the reaction SiF2I2* → SiF2I* + I* on Si/Ti-terminated C54-TiSi2(131) (axes a < b < c) / optB88-vdW//rev-vdW-DF2 (remark: the same calculation in rev-vdW-DF2 missed its lab check; it probably has a faster way to split; no saddle, as the path falls straight to the products; a reactant or product has no intact minimum) / highest energy on the proposed pathway, relative to the vapour-phase reactant -2.35 eV
a-HfO2 on a-InGa3Zn2O8, added F atom (bonded to 1 Hf at 1.95 Å; 1.0 Å into the amorphous InGa3Zn2O8 from the interface) at an O vacancy with added 2 F (charge 0; 1.4 Å into the amorphous InGa3Zn2O8 from the interface) in a stack / PBEsol ΔSCF on HSE06 geometries (remark: atoms' shifts narrowly missed their lab check; one small model of the interface; includes a wider rearrangement of the stack) / F 1s core-level binding energy referenced to the a-InGa3Zn2O8 VBM (calibrated against one experimental line) 682.21 eV
carborundum (F-43m, No. 216), Al_i at the 90° C-core Shockley partial, Burgers vector 1/6⟨112⟩, line along ⟨110⟩, glide plane (111), core structure: glide set, with the double-period reconstruction, one defect per 12.3 Å of line / r²SCAN (remark: not checked against measurements) / charge transition level ε(+1/-1) at the dislocation core, relative to the bulk VBM 1.56 eV
gaseous AlCl2(dmae), name: dichloro(2-dimethylaminoethoxo)aluminium / CCSD(T)//ωB97X-D3(BJ) (remark: not checked against measurements) / VIE 10.15 eV / AIE 9.48 eV
clean rutile TiO2(110), C atom (in C3H9Si; bonded to 3 H and Si; C-Si 1.86 Å; one of 2 alike) of the adsorbed product of the step SiMe3(NMe2) → SiMe3* + NMe2*, at a coverage of 0.87/nm² / HSE06 ΔSCF on r2SCAN+rVV10 geometries (remark: not checked against measurements; the product may have lower forms) / shift in carbon 1s binding energy from its value for C bonded to 3 H and one Si in N,N-dimethyltrimethylsilylamine vapour -0.13 eV
O diffusion along the coincidence interface of Ir(111) with two sheets of graphene, near-coincidence match of 13:16 surface cells, in-plane rotation 13.9°, misfit accommodated by straining graphene -0.5% and -0.5% / r2SCAN+rVV10 (remark: the same calculation in r2SCAN missed its lab check; an idealized interface) / E_m(O_i) along [-101] 0.82 eV / E_m(O_i) along [1-21] 0.82 eV
HBr/Y2O3(111) (bixbyite phase, coverage 1.5 nm⁻², clean starting surface), reaction HBr(g) → HBr(surface, split or whole), simulation cell with a 1.94 nm² cross-section parallel to the surface / HSE06//r2SCAN+rVV10 (remark: not checked against measurements) / cumulative average reaction energy up to this coverage, starting from zero -3.22 eV / mean ΔE_rxn from 0.5 nm⁻² up to this coverage -3.15 eV
SiCl2I on Co/Si-terminated CoSi2(110) / rev-vdW-DF2 (remark: this method missed its lab check; some starts fell apart, so it may be short-lived) / energy of formation from HCl(g), SiH4(g), HI(g) and H2(g) -3.86 eV